Calculated properties

formula; case; method; remark; result
HfSiO4 in non-crystalline form; reaction Hf-O + H2S → Hf-SH + H-O of one molecule with one Hf-O bond, reaction product at a typical 2.07 Å bond, attacked Hf 6-fold coordinated by O, leaving O bound to 1 Si and 2 Hf at 100° and 141° to the bond; r²SCAN+rVV10; "a learned potential made the glass; other bonds change too; the attacked bond doesn't fully break"; "Bader charge of the attacked Hf 2.61 e; Bader charge of the leaving O -1.39 e; Bader charge of the molecule's S -0.54 e; Bader charge of the transferred H 0.65 e"
Hf2Si2O5N2 in non-crystalline form; reaction Hf-N + H2 → Hf-H + H-N of one molecule with one Hf-N bond, at one 2.05 Å bond picked for a low product, with the attacked Hf bonded to 3 N and 3 O, and the leaving N to 1 Si and 2 Hf at angles of 116° and 130° to the bond, with the molecule beside it, before it reacts; r²SCAN+rVV10; a learned potential made the glass; "Bader charge of the attacked Hf 2.54 e; Bader charge of the leaving N -1.93 e; Bader charge of the molecule's attacking H 0.05 e; Bader charge of the transferred H -0.06 e"